clean Si0.5Ge0.5(001)-(2×1) surface of a layer commensurate with the silicon lattice (−2.0% in-plane strain), reaction S (adatom) + Si (top layer) → S (top layer) + Si (adatom) (an adatom's exchange into the top layer), surface supercell of 2.36 nm²; transition-state theory on RPBE//r2SCAN+rVV10 (remark: not checked against measurements; its electronic state is in doubt; one random arrangement of the alloy); common logarithm of the reaction rate constant over the barrier (s⁻¹) at T = 400 °C: 1.4; common logarithm of the reaction rate constant over the barrier (s⁻¹) at T = 600 °C: 4.1; common logarithm of the reaction rate constant over the barrier (s⁻¹) at T = 800 °C: 5.8; common logarithm of the reaction rate constant over the barrier (s⁻¹) at T = 1000 °C: 6.9
non-crystalline Ga-Zn oxide of metal composition Ga:Zn = 5:1, O atom (neighbours Ga at 1.80 Å (which has 4 O), Ga at 1.84 Å (3 O); 3.79 Å from the defect) at an O vacancy holding one H (charge -1; as H on metal; the missing O was bonded to 3 Ga; nearest metals Ga at 1.9 Å, Ga at 2.0 Å, Ga at 2.5 Å, Ga at 2.9 Å and Zn at 3.0 Å); HSE06 ΔSCF on r2SCAN geometries (remark: not checked against measurements; a learned potential made the glass; metals trap two of the electrons; includes a lasting rearrangement of the glass; without the cell's charged background, about 0.2 eV higher per unit of positive charge); E_B(O 1s) − ⟨E_B(O 1s, defect-free film)⟩: -1.65 eV
cubic GaAs, As vacancy defect neighboring Mg on the Ga site (v_As–Mg_Ga), q = +2; r2SCAN meta-GGA (remark: such values missed their lab check, which had only other elements; one k-point can split like atoms by about 0.3 eV); Ga 2p ΔBE (initial state, defective minus perfect crystal, 3-atom average at 3.7 Å from the defect center): 1.10 eV; Ga 2p ΔBE (initial state, defective minus perfect crystal, 3-atom average at 4.9 Å from the defect center): 0.25 eV
Al_Si near the interface of SiO2 with the polar (0001) and (000-1) faces of 4H-SiC, SiO2 on Si-face 4H-SiC(0001), interface 1, 5.9 Å deep in the 4H-SiC, site with 4 C neighbours; HISS (remark: one site in one model; shallow levels aren't counted); q(E_F = E_VBM), 4H-SiC: 0.00 e; q at E_F = E_CBM (4H-SiC): -1 e
Co (Fm-3m, No. 225), He interstitial migration, spin-polarized, FM order; RPBE (remark: not checked against measurements); 3D migration energy barrier E_m without zero-point correction: 0.26 eV; migration energy for three-dimensional diffusion including zero-point energy: 0.22 eV
the aqueous half-reaction [GeCl2(OH)2(H2O)] + 2 H⁺ + 2 e⁻ ⇌ [GeCl2(H2O)] + 2 H2O; ωB97M-V/SMD//B3LYP-D4 with 12 explicit outer waters (remark: the method's mean absolute error on like measurements is 0.19 V); standard-state reduction potential referenced to SHE: -0.08 V
Si3H8* → SiH3SiHSiH3* + H* on the Si-terminated CoSi2(111) surface with 3.4 acac/nm² preadsorbed, 1.49 nm² cell, acac: acetylacetonate; RPBE//rev-vdW-DF2 (remark: the layer has a lower arrangement that the search missed; the barrier may be too high, as the path starts above the reactants' lowest state; the surface itself rearranges; the layer rearranges into a higher form than its reference, and a lower one may exist; the barrier may be too low, as DFT didn't follow the whole path); transition-state energy relative to the gas-phase reactant: 2.52 eV
free-standing HfO2 slab (parent phase: polar orthorhombic Pca21, orientation: (101), cation layers: 12), polar axis: c, supercell: 1×2, negative-to-positive face transfer: 1 O²⁻ per 73 Å²; PBEsol on r2SCAN+rVV10 geometries (remark: not checked against measurements; the bare film is only metastable); ΔE per added surface charge pair vs. the bare slab (ΔE < 0 is favorable): -2.966 eV
non-crystalline In-Zn oxide of metal composition In:Zn = 2:1, O atom (bonded to 3 In and 1 Zn; 3.61 Å from the defect) at an O vacancy (charge 0; the missing O was bonded to 3 In; nearest metals In at 1.3 Å, In at 1.7 Å, In at 3.4 Å, Zn at 3.5 Å and In at 3.5 Å); r2SCAN meta-GGA (remark: not checked against measurements; a learned potential made the glass; the structure isn't a minimum in HSE06; it may ionize in a larger cell; includes a lasting rearrangement of the glass; with the core hole its sign may differ); O 1s BE shift (initial state only) vs. mean O BE of the defect-free film: -0.37 eV; initial-state contribution to the O 1s binding energy shift, referenced to the same atom with no defect present: -0.33 eV
CoSi (P213, No. 198), P interstitial migration, resting configuration: P substitutes for Si and expels it, in P2 gas at 1 bar, ideal dilute solution without compound formation; r2SCAN + harmonic transition-state theory (remark: not checked against measurements; one hop wasn't confirmed by a DFT saddle, so a barrier may be higher; reaching this path from the most stable site may cost more); log10 permeability in atoms/(m·s) at 100 °C: -61.4; log10 permeability in atoms/(m·s) at 400 °C: -26.3; log10 permeability in atoms/(m·s) at 800 °C: -10.0
non-crystalline In-Ga oxide of metal composition In:Ga = 3:1, In atom (bonded to 5 O; 2.90 Å from the defect) at interstitial H (charge +1; as a hydroxyl; nearest metals In at 2.4 Å, In at 2.4 Å, In at 2.8 Å, In at 2.9 Å and In at 2.9 Å); HSE06 on r2SCAN geometries (remark: such values missed their lab check, which had only other elements; a learned potential made the glass); ¹¹⁵In NMR quadrupolar coupling parameter C_Q: -104 MHz
Ta2C (P-3m1, No. 164), Na diffusion via vacancies, replacing tantalum, with a tantalum-site vacancy as its partner; r2SCAN meta-GGA; magnetic moment of the sodium atom in the minimum-energy configuration: 0 μB; ΔV_rel (ground state): 1.0 Å3; minimum Na-C distance in the ground state: 2.39 angstrom; minimum Na-Ta distance in the ground state: 2.96 angstrom
SiO2 film on the Si(001) substrate, O atom (bonded to 1 P at 1.64 Å and 1 Si at 1.64 Å with an angle of 152°; bonded to the added P; 0.7 Å into the Si from the interface) at a Si dangling bond (backed by two Si and one O) with P in place of the Si (charge 0; 1.1 Å into the Si from the interface) in a stack; HSE06 ΔSCF (remark: atoms' shifts narrowly missed their lab check; one small model of the interface); O 1s binding energy shift with respect to the same atom without the defect: 0.18 eV
cubic Y2O3 (Ia-3, No. 206), H in an interstitial position neighboring Si on the Y site (H_i–Si_Y), charge 0, C3 symmetry, local vibrational mode: the highest of 4, mainly a stretch of Si-H; r2SCAN meta-GGA (remark: the structure may be metastable in r2SCAN); harmonic vibrational frequency: 2342 cm-1; harmonic vibrational frequency of the deuterated defect (H → D): 1685 cm-1; harmonic frequency with the defect's ²⁸Si replaced by ³⁰Si: 2339 cm-1
MgO (Fm-3m, No. 225), H in an interstitial position neighboring N on the O site (H_i–N_O), charge -1, spin 1/2, about Cs symmetry, nucleus: Mg with 1 H at 1.87 Å and 6 O at 2.07 to 2.19 Å, 1.87 Å from the atom with the most spin; HSE06 hybrid DFT (remark: this charge is never the stable one; the isotropic part lacks core polarization); isotropic part of the ²⁵Mg hyperfine tensor: 2.12 MHz; anisotropic ²⁵Mg hyperfine coupling constant b (A∥ = a + 2b): -0.72 MHz
aqueous complexation reaction [Hf(OH)6]²⁻ + C3H6O3 = [Hf(C3H4O3)(OH)4]²⁻ + 2 H2O, ligand, in any protonation state: L-lactate; LC-ωPBE-D3(BJ)/SMD//B3LYP-D4 with no outer waters (remark: not checked against measurements, and ωB97M-V/SMD's mean absolute error on binding constants is 9.3 log units); decimal logarithm of the equilibrium constant K at 25 °C: 14.9